DFT results

HSE06 hybrid DFT run on NiAs-type TiSe (space group P63/mmc), sulfur substituting for selenium (S_{Se}), 1/18 substitution finished: substitution energy = -0.6 eV
HSE06 hybrid DFT run on monoclinic Rh3Ni2CuAl6 (space group C2/m), palladium substituting for rhodium (Pd_{Rh}) (site 1 of 2), 1/9 substitution finished: substitution energy = 0.7 eV
r²SCAN+SOC run on orthorhombic TiWMoAl9 (space group Fmm2), zinc substituting for aluminum (Zn_{Al}) (next to 8 Al, 1 Mo, 1 Ti and 2 W), 1/27 substitution finished: substitution energy = -0.1 eV
DFT (PBEsol) run on tetragonal MgBeSi2P4 (space group I-4), tin substituting for silicon (Sn_{Si}) (site 2 of 2), 1/10 substitution finished: substitution energy = 0.4 eV
r2SCAN meta-GGA run on β-Y2Si2O7 (space group C2/m), Rh substituting for Si, 1 in 6 finished: substitution energy = 9.5 eV
optB88-vdW run on tetragonal Y2RuAgC (space group P4/mmm), platinum substituting for silver (Pt_{Ag}), 1/6 substitution (remark: doubtful: it includes the strain energy of another functional's geometry) finished: substitution energy = -1.3 eV
r²SCAN+SOC run on hexagonal Sc5Sn3 (space group P63/mcm), gallium substituting for tin (Ga_{Sn}), 1/12 substitution (remark: doubtful: it includes the strain energy of another functional's geometry) finished: substitution energy = 0.4 eV
r²SCAN+D3(BJ)-ATM run on tetragonal LaScZn2 (space group P4/mmm), yttrium substituting for lanthanum (Y_{La}), 1/8 substitution finished: substitution energy = -0.1 eV